DFT results

r2SCAN+rVV10 run on wurtzite AlN with Mg on 8.33% of the cation sites and Hf on 8.33% of the cation sites, (0001) film at +3% biaxial strain, one quasi-random Al40Mg4Hf4N48 cell finished: mean basal-plane Born effective charge of N (⊥ c) = -2.59 e, mean Z*zz of N (z ∥ c) = -2.85 e
r2SCAN+rVV10 run on wurtzite-type Al0.67Sc0.33N with gallium substituted on 8.33% of the cation sites, (0001) thin film under +1% biaxial strain, one quasirandom Al28Sc16Ga4N48 supercell finished: mean basal-plane Born effective charge of N (⊥ c) = -2.76 e, mean Z*zz of N (z ∥ c) = -2.96 e
r2SCAN+rVV10 run on hexagonal wurtzite Al0.67Sc0.33N with a cation-site Zn fraction of 4.17% and an anion-site O fraction of 4.17%, relaxed lattice parameters and positions (zero stress), one Al30Sc16Zn2N46O2 SQS, no configurational averaging finished: mean basal-plane Born effective charge of N (⊥ c) = -2.74 e, mean Z*zz of N (z ∥ c) = -2.94 e, mean basal-plane Born effective charge of O (⊥ c) = -2.40 e, mean Z*zz of O (z ∥ c) = -2.51 e
r2SCAN+rVV10 run on wurtzite AlN with 12.5% Mg and 4.17% Mo on the cation sublattice, relaxed lattice parameters and positions (zero stress), one Al40Mg6Mo2N48 SQS, no configurational averaging finished: mean basal-plane Born effective charge of N (⊥ c) = -2.52 e, mean Z*zz of N (z ∥ c) = -2.73 e
r2SCAN+rVV10 run on wurtzite-type Al0.75Sc0.25N with boron substituted on 8.33% of the cation sites, (0001) thin film under -3% biaxial strain, one quasirandom Al32Sc12B4N48 supercell finished: mean basal-plane Born effective charge of N (⊥ c) = -2.70 e, mean Z*zz of N (z ∥ c) = -2.85 e
r2SCAN+rVV10 run on wurtzite-type Al0.67Sc0.33N with lanthanum substituted on 16.7% of the cation sites, (0001) thin film under +1% biaxial strain, one quasirandom Al24Sc16La8N48 supercell finished: mean basal-plane Born effective charge of N (⊥ c) = -3.01 e, mean Z*zz of N (z ∥ c) = -3.14 e
r2SCAN+rVV10 run on wurtzite AlN with 8.33% Mg and 8.33% Hf on the cation sublattice, relaxed lattice parameters and positions (zero stress), one Al40Mg4Hf4N48 SQS, no configurational averaging finished: mean basal-plane Born effective charge of N (⊥ c) = -2.58 e, mean Z*zz of N (z ∥ c) = -2.78 e
r2SCAN+rVV10 run on hexagonal wurtzite Al0.75Sc0.25N with a cation-site Si fraction of 4.17% and an anion-site C fraction of 4.17%, relaxed lattice parameters and positions (zero stress), one Al34Sc12Si2C2N46 SQS, no configurational averaging finished: mean basal-plane Born effective charge of N (⊥ c) = -2.74 e, mean Z*zz of N (z ∥ c) = -2.89 e, mean basal-plane Born effective charge of C (⊥ c) = -2.49 e, mean Z*zz of C (z ∥ c) = -3.15 e